First-principles data

DFT (r2SCAN) run on LiAm3TaO6 (space group R-3c) finished: electron density-of-states effective mass = 1.9 m_e, effective density of states at the conduction band edge at 300 K = 6.4e+19 cm⁻³, energy offset of the next same-spin conduction band = 0.40 eV, hole eff. mass = 16 m_e, m*_DOS,h = 11 m_e, valence band effective density of states Nv at 300 K = 8.8e+20 cm⁻³
DFT (r2SCAN) run on Ni14SnSb (space group P4/mmm) finished: Vzz at the Sn nucleus = 2.05 ×10²¹ V/m², asymmetry parameter η of the Sn EFG tensor = 0.00, Vzz at the Sb nucleus = 2.82 ×10²¹ V/m², asymmetry parameter η of the Sb EFG tensor = 0.00, unsigned quadrupole coupling constant (QCC) of Sb = 37.1 MHz, highest ν_NQR(Sb) = 11.1 MHz
DFT (r2SCAN) run on BaSr2In4 (space group Immm) finished: product of resistivity and electron mean free path along the least favourable axis = 85.7 ×10⁻¹⁶ Ω m²
DFT (r2SCAN) run on Ca3Ni2Ge7 (space group Cmmm) finished: Ca 3d projected DOS at the Fermi level (states/eV per Ca atom) = 0.29, Ni 3d projected DOS at the Fermi level (states/eV per Ni atom) = 0.51, Ge 4s projected DOS at the Fermi level (states/eV per Ge atom) = 0.072, Ge 4p projected DOS at the Fermi level (states/eV per Ge atom) = 0.40
DFT (r2SCAN) run on Ti4NbIn3 (space group I4/mmm) finished: Drude plasma energy ħΩ_p = 1.96 eV, Fermi velocity vF (rms) = 2.37 ×10⁵ m/s, ρ0λ product = 31.3 ×10⁻¹⁶ Ω m², minimum plasma energy ħω_p = 1.48 eV, highest plasma frequency ωp in any direction = 2.15 eV, ρλ along the most favorable axis = 26.1 ×10⁻¹⁶ Ω m²
DFT (r2SCAN) run on TaGeSi (space group P3212) finished: avg. Bader charge (Ta) = 1.00 e, avg. Bader charge (Ge) = -0.54 e, avg. Bader charge (Si) = -0.46 e
DFT (r2SCAN) run on La7PdPt4 (space group Cm) (remark: metallic, and in good metals electrons carry most of the heat) finished: Pugh's ratio B/G = 4.00, vl = 2.95 km/s, vt = 1.28 km/s, mean acoustic wave velocity = 1.44 km/s, Debye temperature TD = 139 K, theoretical minimum κL = 0.32 W/mK
DFT (r2SCAN) run on FeAsSe (space group P21/c) finished: CB effective mass me* at 5° from the a* direction = 2.4 m_e, electron effective mass in a direction tilted 5 degrees from the c axis = 2.9 m_e, effective electron mass in the b direction = 3.6 m_e
DFT (r2SCAN) run on HfCoRh4Zn2 (space group P4/mmm) finished: avg. Bader charge (Hf) = 1.74 e, avg. Bader charge (Co) = 0.49 e, avg. Bader charge (Rh) = -0.73 e, avg. Bader charge (Zn) = 0.33 e
DFT (r2SCAN) run on HfTa3Si2 (space group Fmm2) finished: average volume per atom = 16.5 Å3/atom
DFT (r2SCAN) run on Gd2(CN2)NBr (space group Cmmm) finished: pressure coefficient of the band gap dE_g/dP = 2.3 meV/GPa, calculated dE_g/d ln V = -0.20 eV, calculated dE_g^dir/d ln V = -0.20 eV, volume dependence of the magnetic moment, ∂ln m/∂ln V = 0.02, bulk modulus B = 87.8 GPa
r²SCAN+rVV10 run on MgBeTe2 (space group Pmn21) finished: Te 5s orbital occupancy per atom = 1.6, tellurium 5s band centre (filled states only, valence band top at zero) = -10.66 eV, Te 5p orbital occupancy per atom = 4.7, tellurium 5p band centre (filled states only, valence band top at zero) = -2.17 eV